Calculated properties

* Ba3ZrOs2O9 (P6_3/mmc): r2SCAN meta-GGA plasma energy ħω_p 0.95 eV, Fermi velocity vF (rms) 0.97 ×10⁵ m/s, product of resistivity and mean free path 63.3 ×10⁻¹⁶ Ω m², minimum plasma frequency 0.08 eV, Drude plasma energy (maximum over directions) 1.16 eV, ρ0λ along the best axis 42.5 ×10⁻¹⁶ Ω m²
* Sr3Ir2Ge3 (Cmcm): r2SCAN meta-GGA plasma energy ħω_p 2.79 eV, Fermi velocity vF (rms) 3.89 ×10⁵ m/s, product of resistivity and mean free path 26.8 ×10⁻¹⁶ Ω m², minimum plasma frequency 1.42 eV, Drude plasma energy (maximum over directions) 3.99 eV, ρ0λ along the best axis 13.6 ×10⁻¹⁶ Ω m²
* ordered MnAs0.5P0.5 (Pmmn): r2SCAN meta-GGA plasma energy ħω_p 2.74 eV, Fermi velocity vF (rms) 3.10 ×10⁵ m/s, product of resistivity and mean free path 22.9 ×10⁻¹⁶ Ω m², minimum plasma frequency 2.18 eV, Drude plasma energy (maximum over directions) 3.09 eV, ρ0λ along the best axis 17.9 ×10⁻¹⁶ Ω m²
* TbCoGa5 (P4/mmm): r2SCAN meta-GGA plasma energy ħω_p 4.82 eV, Fermi velocity vF (rms) 7.70 ×10⁵ m/s, product of resistivity and mean free path 16.7 ×10⁻¹⁶ Ω m², minimum plasma frequency 3.62 eV, Drude plasma energy (maximum over directions) 5.32 eV, ρ0λ along the best axis 13.8 ×10⁻¹⁶ Ω m²
* Ba3Mn2S7 (I4/mmm): r2SCAN meta-GGA plasma energy ħω_p 2.50 eV, Fermi velocity vF (rms) 3.97 ×10⁵ m/s, product of resistivity and mean free path 35.9 ×10⁻¹⁶ Ω m², minimum plasma frequency 0.62 eV, Drude plasma energy (maximum over directions) 3.03 eV, ρ0λ along the best axis 25.0 ×10⁻¹⁶ Ω m²
* ordered CoGa0.5Al0.5 (P4/mmm): r2SCAN meta-GGA plasma energy ħω_p 4.27 eV, Fermi velocity vF (rms) 6.19 ×10⁵ m/s, product of resistivity and mean free path 18.7 ×10⁻¹⁶ Ω m², minimum plasma frequency 4.07 eV, Drude plasma energy (maximum over directions) 4.66 eV, ρ0λ along the best axis 15.3 ×10⁻¹⁶ Ω m²
* IrAl6Ge2 (P-62m): r2SCAN meta-GGA plasma energy ħω_p 5.13 eV, Fermi velocity vF (rms) 10.1 ×10⁵ m/s, product of resistivity and mean free path 19.7 ×10⁻¹⁶ Ω m², minimum plasma frequency 4.10 eV, Drude plasma energy (maximum over directions) 6.72 eV, ρ0λ along the best axis 11.9 ×10⁻¹⁶ Ω m²
* Sr2MgIr4Sn3 (P-4m2): r2SCAN meta-GGA plasma energy ħω_p 3.49 eV, Fermi velocity vF (rms) 5.23 ×10⁵ m/s, product of resistivity and mean free path 21.4 ×10⁻¹⁶ Ω m², minimum plasma frequency 3.32 eV, Drude plasma energy (maximum over directions) 3.57 eV, ρ0λ along the best axis 20.0 ×10⁻¹⁶ Ω m²
* Hf3Co6Si2 (Im-3m): r2SCAN meta-GGA plasma energy ħω_p 2.00 eV, Fermi velocity vF (rms) 1.67 ×10⁵ m/s, product of resistivity and mean free path 24.3 ×10⁻¹⁶ Ω m², charge-current spin polarization Pj 33 %
* Sc2Pd2Zn (Immm): r2SCAN meta-GGA plasma energy ħω_p 4.29 eV, Fermi velocity vF (rms) 4.51 ×10⁵ m/s, product of resistivity and mean free path 13.0 ×10⁻¹⁶ Ω m², minimum plasma frequency 2.75 eV, Drude plasma energy (maximum over directions) 5.79 eV, ρ0λ along the best axis 8.10 ×10⁻¹⁶ Ω m²
* NbGe (P212121): r2SCAN meta-GGA plasma energy ħω_p 1.97 eV, Fermi velocity vF (rms) 2.87 ×10⁵ m/s, product of resistivity and mean free path 39.8 ×10⁻¹⁶ Ω m², minimum plasma frequency 1.88 eV, Drude plasma energy (maximum over directions) 2.02 eV, ρ0λ along the best axis 35.9 ×10⁻¹⁶ Ω m²
* La2AuZn (Pmma): r2SCAN meta-GGA plasma energy ħω_p 3.97 eV, Fermi velocity vF (rms) 4.64 ×10⁵ m/s, product of resistivity and mean free path 16.3 ×10⁻¹⁶ Ω m², minimum plasma frequency 3.79 eV, Drude plasma energy (maximum over directions) 4.08 eV, ρ0λ along the best axis 15.0 ×10⁻¹⁶ Ω m²
* La8Rh3Ir2 (C2/m): r2SCAN meta-GGA plasma energy ħω_p 2.42 eV, Fermi velocity vF (rms) 3.12 ×10⁵ m/s, product of resistivity and mean free path 28.2 ×10⁻¹⁶ Ω m², minimum plasma frequency 2.24 eV, Drude plasma energy (maximum over directions) 2.59 eV, ρ0λ along the best axis 25.4 ×10⁻¹⁶ Ω m²
* Pt3CuAs8 (R-3): r2SCAN meta-GGA plasma energy ħω_p 2.93 eV, Fermi velocity vF (rms) 4.30 ×10⁵ m/s, product of resistivity and mean free path 26.6 ×10⁻¹⁶ Ω m², minimum plasma frequency 2.70 eV, Drude plasma energy (maximum over directions) 3.34 eV, ρ0λ along the best axis 21.7 ×10⁻¹⁶ Ω m²
* Na2PuSnTe4 (P2/m): r²SCAN+rVV10 plasma energy ħω_p 1.88 eV, Fermi velocity vF (rms) 3.40 ×10⁵ m/s, product of resistivity and mean free path 50.1 ×10⁻¹⁶ Ω m², minimum plasma frequency 1.23 eV, Drude plasma energy (maximum over directions) 2.28 eV, ρ0λ along the best axis 34.9 ×10⁻¹⁶ Ω m²
* Nb2Co3B2 (C2/m): r2SCAN meta-GGA plasma energy ħω_p 2.98 eV, Fermi velocity vF (rms) 2.50 ×10⁵ m/s, product of resistivity and mean free path 15.1 ×10⁻¹⁶ Ω m², minimum plasma frequency 2.56 eV, Drude plasma energy (maximum over directions) 3.47 eV, ρ0λ along the best axis 11.6 ×10⁻¹⁶ Ω m²
* FeGeIrO6 (P-31c): r²SCAN+U plasma energy ħω_p 0.95 eV, Fermi velocity vF (rms) 1.61 ×10⁵ m/s, product of resistivity and mean free path 96.1 ×10⁻¹⁶ Ω m², minimum plasma frequency 0.40 eV, Drude plasma energy (maximum over directions) 1.13 eV, ρ0λ along the best axis 69.9 ×10⁻¹⁶ Ω m²
* RhS2Br12 (R-3m): r²SCAN+rVV10 plasma energy ħω_p 1.14 eV, Fermi velocity vF (rms) 1.85 ×10⁵ m/s, product of resistivity and mean free path 81.7 ×10⁻¹⁶ Ω m², minimum plasma frequency 1.06 eV, Drude plasma energy (maximum over directions) 1.18 eV, ρ0λ along the best axis 78.8 ×10⁻¹⁶ Ω m²
* HfTi2Zn (P4/mmm): r2SCAN meta-GGA plasma energy ħω_p 2.50 eV, Fermi velocity vF (rms) 2.30 ×10⁵ m/s, product of resistivity and mean free path 20.7 ×10⁻¹⁶ Ω m², minimum plasma frequency 2.18 eV, Drude plasma energy (maximum over directions) 3.04 eV, ρ0λ along the best axis 15.4 ×10⁻¹⁶ Ω m²
* Ag3Zn4 (I4/mmm): r2SCAN meta-GGA plasma energy ħω_p 8.71 eV, Fermi velocity vF (rms) 13.6 ×10⁵ m/s, product of resistivity and mean free path 9.21 ×10⁻¹⁶ Ω m², minimum plasma frequency 8.62 eV, Drude plasma energy (maximum over directions) 8.89 eV, ρ0λ along the best axis 9.14 ×10⁻¹⁶ Ω m²
* La3Cu2In7 (R-3m): r2SCAN meta-GGA plasma energy ħω_p 3.35 eV, Fermi velocity vF (rms) 4.81 ×10⁵ m/s, product of resistivity and mean free path 23.7 ×10⁻¹⁶ Ω m², minimum plasma frequency 3.03 eV, Drude plasma energy (maximum over directions) 3.49 eV, ρ0λ along the best axis 22.3 ×10⁻¹⁶ Ω m²
* Sc2Ni12As7 (P-6): r2SCAN meta-GGA plasma energy ħω_p 1.77 eV, Fermi velocity vF (rms) 1.65 ×10⁵ m/s, product of resistivity and mean free path 29.2 ×10⁻¹⁶ Ω m², minimum plasma frequency 1.13 eV, Drude plasma energy (maximum over directions) 2.62 eV, ρ0λ along the best axis 14.7 ×10⁻¹⁶ Ω m²
* ordered Hf0.5Ti1.5Mn (P4/mmm): r2SCAN meta-GGA plasma energy ħω_p 4.40 eV, Fermi velocity vF (rms) 3.11 ×10⁵ m/s, product of resistivity and mean free path 8.44 ×10⁻¹⁶ Ω m², minimum plasma frequency 2.65 eV, Drude plasma energy (maximum over directions) 5.05 eV, ρ0λ along the best axis 6.43 ×10⁻¹⁶ Ω m²
* Mg4Cu3 (P6/mmm): r2SCAN meta-GGA plasma energy ħω_p 6.32 eV, Fermi velocity vF (rms) 8.97 ×10⁵ m/s, product of resistivity and mean free path 11.6 ×10⁻¹⁶ Ω m², minimum plasma frequency 5.79 eV, Drude plasma energy (maximum over directions) 6.57 eV, ρ0λ along the best axis 10.8 ×10⁻¹⁶ Ω m²